rVV10 gives LaBr3 (R-3) an orientationally averaged effective hole mass (harmonic average) of 1.094 mₑ, a Hill-averaged shear modulus GH of 2.96 GPa, a Young's modulus (Voigt–Reuss–Hill average) of 8.10 GPa, an elastic constant C11 of 15.69 GPa and an elastic constant C12 of 12.81 GPa.
r2SCAN+SOC gives SrPd2AsP3 (Imm2, #44) ((010)-plane biaxial strain: -0.8%) an average volume per atom of 20.1 Å^3/atom.
r²SCAN predicts that MgBeGe2P4 (I-4) has a theoretical smallest valence-to-conduction band gap at the same k-point of 1.626 eV.
HSE06 predicts that In2Sn5 (R-3m, #166) has a theoretical bandgap energy of 0.00 eV.
PBEsol gives Ni7AlGe2 (I4/mmm, #139) an average DOS within approximately ±0.2 eV of the Fermi level of 0.457 states/eV per atom.
PBEsol+DMFT gives NiAl2S4 (C2/m, #12) (remark: not the ground state) a largest long-lived d-shell local moment in the paramagnetic state of 0.903 μ_B and a largest instantaneous d-electron local moment of 1.255 μ_B.
MACE-MPA-0 (machine-learned potential) gives Sc2GeO2 (I4/mmm, #139) a ΔHf of -2.51 eV atom⁻¹.
HSE06 predicts that Au2GaSn2 (Cmc21, #36) has a ΔHf of -0.11 eV atom⁻¹.
r²SCAN predicts that NaMoW2Se3 (P21/m) has a calculated density of 7.961 g/cm^3, an average nearest-neighbor distance of 2.728 Å, a unit-cell parameter a of 8.794 Å, a b-axis length of 4.478 Å, a cell parameter along the c axis of 8.834 Å and a conventional unit cell angle β of 119.8 deg.
r²SCAN predicts that In3Ga3P2As4 (P3m1, #156) ((11-20)-plane biaxial strain: +0.8%) has an average volume per atom of 25.0 Å^3/atom.
DD-PBE0 predicts that NaAg2YCl6 (R3) has a theoretical bandgap energy of 5.23 eV.
PBEsol predicts that Ir5Ni (Amm2, #38) (under 2 GPa) has an average volume per atom of 13.5 Å^3/atom.
PBEsol gives V2MoO6 (P-31m, #162) ((0001)-plane biaxial strain: +1.2%) a magnetization M of 0.42 μB per atom.
PET-OMAD-S (machine-learned potential) gives InAlTe2 (I4/mcm) an average volume per atom of 28.9 Å^3/atom.
HSE06 predicts that K3BAs2 (C2/c, #15) has a theoretical bandgap energy of 1.99 eV.
PET-MAD-S 1.6 (machine-learned potential) predicts that SrAgZn (P-62m, #189) has a ΔHf of -0.22 eV atom⁻¹.